[r2SCAN meta-GGA] tetragonal Ga2Ti6N [No. 123]: mean Bader charge on titanium atoms = 0.89 e, mean Bader charge on gallium atoms = -1.66 e, mean Bader charge on nitrogen atoms = -2.03 e
[r2SCAN+rVV10] RbPbBi [Imm2]: mean Bader charge on rubidium atoms = 0.72 e, mean Bader charge on lead atoms = -0.15 e, mean Bader charge on bismuth atoms = -0.57 e